Calculated properties

transition-state theory on r2SCAN+rVV10 gives the reaction Nb-O + CH3OH → Nb-OCH3 + H-O of one molecule with one Nb-O bond in vitreous Nb$_2$O$_5$ (one representative site, d(Nb–O) = 1.83 Å, ∠Nb–O–Nb = 136°, attacked Nb bound to 5 O, leaving O to 2 Nb) (remark: not checked against measurements; a learned potential made the glass; other bonds change too; includes the molecule's move from another atom, where it may react more easily; the attacked bond doesn't fully break; the search may have missed a lower form; no tunnelling or back reaction) a log10 of the frequency factor in s⁻¹ at 25 °C, zero-point term included of 15.5, a log10 of the frequency factor in s⁻¹ at 400 °C, zero-point term included of 14.1 and a log10 of the frequency factor in s⁻¹ at 900 °C, zero-point term included of 13.7. transition-state theory on r2SCAN+rVV10 gives the reaction P=O + HCl → P(Cl)-OH of one molecule with one P=O bond in borophosphosilicate glass (BPSG) with 3 B and 2 P atoms per 14 Si atoms (Si$_{28}$B$_6$P$_4$O$_{75}$ cell) (reacting P=O bond 1.45 Å, picked for a low TS and a low product, attacked P CN(O) = 4, double-bond O CN(P) = 1) (remark: not checked against measurements; the glass is a bond-switching model; no tunnelling or back reaction) a log10 of the frequency factor in s⁻¹ at 25 °C, zero-point term included of 11.5, a log₁₀ k (k in s⁻¹, from the reactant complex, 400 °C) of 3.6, a base-10 logarithm of the per-bond reaction rate in s⁻¹ under equilibrium with the gas phase (p = 1 bar, T = 400 °C) of 0.6, a log10 of the frequency factor in s⁻¹ at 400 °C, zero-point term included of 12.3, a log₁₀ k (k in s⁻¹, from the reactant complex, 900 °C) of 7.6 and a base-10 logarithm of the per-bond reaction rate in s⁻¹ under equilibrium with the gas phase (p = 1 bar, T = 900 °C) of 2.9.